Simulation summary

Q: What does r2SCAN+rVV10 give for Sc5Bi4Te [I4/m]?
A: The net moment is 0.00 μB/atom.

Q: What does r²SCAN give for Pd15 Th1 Y4 [P4/mmm]?
A: The net moment is 0.00 μB/atom.

Task: estimate the r2SCAN+rVV10 result for Ba1 Na16 Rb2 [R3m].
Answer: net moment 0.00 μB/atom

Q: What does r²SCAN give for Bi3 Hf4 Te1 [P-6m2]?
A: The net moment is 0.00 μB/atom.

Q: What does r2SCAN+rVV10 give for Cd1 In2 Se4 [P-42m]?
A: The net moment is 0.00 μB/atom.

Task: estimate the r²SCAN result for Ce2 Pt3 Si4 Zn1 [P-4m2].
Answer: net moment 0.00 μB/atom

Task: estimate the r2SCAN+rVV10 result for Ge2 Te3 [C2/c].
Answer: net moment 0.00 μB/atom

Task: estimate the r²SCAN result for Bi3 Sb1 [R3m].
Answer: net moment 0.00 μB/atom

Q: What does r2SCAN+rVV10 give for Ba1 Bi1 F1 Mg1 [P4/nmm]?
A: The net moment is 0.00 μB/atom.

Q: What does r2SCANh give for PbGa26N27 [Fm-3m]?
A: The net moment is 0.00 μB/atom.

Q: What does r²SCAN give for V3Fe4Ga [R-3m]?
A: The net moment is 0.61 μB/atom.

Task: estimate the r2SCANh result for N48 Sb1 Sc15 W16 [R3].
Answer: net moment 0.00 μB/atom

Q: What does r²SCAN give for Au2 Sn3 [P6_3/mmc]?
A: The net moment is 0.00 μB/atom.

Task: estimate the r2SCAN+rVV10 result for Sb1 Sc1 Zr2 [Cmcm].
Answer: net moment 0.00 μB/atom

Q: What does r²SCAN give for Li2 Mg3 [R-3m]?
A: The net moment is 0.00 μB/atom.

Task: estimate the r2SCAN+rVV10 result for F1 Mg2 N1 [I4_1/amd].
Answer: net moment 0.00 μB/atom

Task: estimate the r²SCAN result for Hf8 O32 W1 Zr7 [P1] (remark: the magnetic order is undecided).
Answer: net moment 0.04 μB/atom

Task: estimate the r2SCAN+rVV10 result for beta-ZrI2.
Answer: net moment 0.00 μB/atom

Task: estimate the r²SCAN result for Al1 Co2 Zr2 [Immm].
Answer: net moment 0.00 μB/atom

Q: What does r²SCAN give for Be7ZnSn8Sb16 [I-4]?
A: The net moment is 0.00 μB/atom.

Q: What does HSE give for Cr1 O6 Te1 Y1 [P-31c]?
A: The net moment is 0.00 μB/atom.

Task: estimate the HSEsol result for As12 Ge8 P4 Ta1 Zn7 [P1].
Answer: net moment 0.03 μB/atom

Task: estimate the r²SCAN result for Al3 Co4 Ge1 [R-3m].
Answer: net moment 0.00 μB/atom

Task: estimate the r2SCAN+rVV10 result for HfGeTe3 [Pnma].
Answer: net moment 0.00 μB/atom